Zr$_{4}$NbMoC$_{2}$N$_{2}$ (space group Pmma) by DFT (r2SCAN) => bulk modulus K 232 GPa
Co3Pt (space group Amm2) by DFT (r2SCAN) => maximum on-site magnetic moment 2.03 Bohr magnetons, spontaneous magnetization 1.45 T, magnitude of the spin polarization at the Fermi level 63 %, energy by which FM order is favored over the best competing order 79 meV per magnetic atom [measured: Co3Pt (phase not stated): saturation magnetisation 1.382 T]
ZrN (zirconium nitride) (space group P6$_{3}$/mmc) by DFT (r2SCAN) => total magnetic moment per atom 0.0 μ_B/atom
SnO(SO4) (space group P-1) by hybrid DFT (HSE06) => calculated bandgap 4.3 eV
monoclinic In15Ag15GdLiSe16S16 (space group P2, monoclinic) by r2SCAN+rVV10 => ΔE$_{f}$ -0.6 eV atom⁻¹
Ti$_{3}$TaO$_{2}$ (titanium tantalum oxide) (space group Cmcm), (001) face by DFT (r2SCAN) => surface energy per unit area 1.3 J m-2
Sr$_{9}$O$_{8}$S (space group P$\bar{3}$m1) by DFT (r2SCAN) => bulk modulus K 86 GPa
intermetallic Ho$_{3}$Ga$_{8}$ (space group Immm) by r2SCANh (remark: 4f levels left out) => calculated bandgap 0.0 eV
Al$_{6}$Ge$_{5}$ (aluminum germanide) (space group R$\bar{3}$c) by hybrid DFT (HSE06) => volume 20 Å³ per atom
BaSrBiTaO$_{6}$ (space group Pc) by DFT (r2SCAN) => ΔE$_{f}$ -2.8 eV atom⁻¹
BaSi$_{5}$BO$_{2}$N$_{7}$ (space group P1) by DFT (r2SCAN) => volume 11 Å³ per atom
Ni$_{12}$Cu$_{2}$Al$_{13}$Ge$_{2}$ (nickel copper aluminum germanide) (space group P4/m), (120) face, without spin polarization by DFT (r2SCAN) => surface energy per unit area 1.6 J m-2
Ba$_{4}$Nd$_{4}$Cd$_{4}$OF (space group I$\bar{4}$) by r2SCAN+rVV10 (remark: 4f moments left out; the magnetic order is undecided) => maximum on-site magnetic moment 0.06 Bohr magnetons, spontaneous magnetization 0.04 T, magnitude of the spin polarization at the Fermi level 9 %
intermetallic MgNiPt$_{5}$Au$_{3}$ (space group C2/m) by DFT (r2SCAN) => maximum on-site magnetic moment 1.16 Bohr magnetons, spontaneous magnetization 0.00 T, magnitude of the spin polarization at the Fermi level 0.00 %, energy by which FM order is favored over the best competing order -5 meV per magnetic atom
Hf$_{3}$W$_{5}$Se$_{10}$Cl$_{6}$F$_{6}$ (space group Amm2) by hybrid DFT (HSE06) => calculated min. direct gap 1.42 eV, calculated SOC-corrected band gap 0.89 eV
palmierite-type Ba$_{3}$(PO$_{4}$)$_{2}$ by hybrid DFT (HSE06) => calculated min. direct gap 7.03 eV
LiHo3Se4 (space group I4/mmm) by DFT (r2SCAN) => ΔE$_{f}$ -2.0 eV atom⁻¹
CoPd$_{2}$As$_{6}$ (cobalt palladium arsenide) (space group Pbca) by DFT (r2SCAN) => total magnetic moment per atom 0.0 μ_B/atom
Rb$_{2}$Pd$_{3}$Se$_{4}$ (rubidium palladium selenide) (space group Fmmm) by hybrid DFT (HSE06) => calculated min. direct gap 1.88 eV, calculated SOC-corrected band gap 1.60 eV
CaLu$_{2}$ZrTe$_{6}$ (calcium lutetium zirconium telluride) (space group C2/m) by r2SCAN+rVV10 => ΔE$_{f}$ -1.5 eV atom⁻¹
Ca$_{6}$Cu$_{6}$BiP$_{5}$ (calcium copper bismuth phosphide) (space group P$\bar{6}$2m) by r2SCANh => ΔE$_{f}$ -0.9 eV atom⁻¹
Ga2Al3Sb5 (space group Imm2) by r2SCAN+rVV10 => total magnetic moment per atom 0.0 μ_B/atom
hexagonal GeSb$_{4}$Te$_{7}$ (space group P$\bar{3}$m1) by the study of doping limits (r2SCAN+rVV10, against HSE06's band edges) => n-type doping limit below the conduction band minimum 0.53 eV, p-type doping limit above the VBM -0.08 eV
CsCuHfTe3 (space group Cmcm) by r2SCAN+rVV10 => shear modulus 20 GPa, tensile modulus 49 GPa
BiAsO3 (space group P21/c) by DFT (r2SCAN) => calculated bandgap 3.4 eV
MgIn$_{2}$Te$_{4}$ (magnesium indium telluride) (space group R$\bar{3}$m) by r2SCAN+rVV10 => bulk modulus K 27 GPa
Zn$_{2}$SeS (space group P$\bar{4}$m2) by DFT (r2SCAN) => bulk modulus K 71 GPa
La$_{16}$AgIn$_{15}$O$_{48}$ (lanthanum silver indium oxide) (space group P$\bar{1}$) by r2SCANh => calculated bandgap 1.5 eV
LiVSiS3 (space group P-31m) by r2SCAN+rVV10 => ΔE$_{f}$ -1.2 eV atom⁻¹
InNb$_{2}$MoO$_{6}$ (indium niobium molybdenum oxide) (space group Amm2) by DFT (r2SCAN) => shear modulus 36 GPa, tensile modulus 95 GPa
RaNiP2O7 (space group P21/c) by r2SCAN+U (remark: the magnetic order is undecided) => maximum on-site magnetic moment 1.72 Bohr magnetons, spontaneous magnetization 0.00 T, energy by which FM order is favored over the best competing order -1 meV per magnetic atom
CuHg2AlTe4 (space group Pmn21) by hybrid DFT (HSE06) => calculated min. direct gap 1.01 eV, calculated SOC-corrected band gap 0.77 eV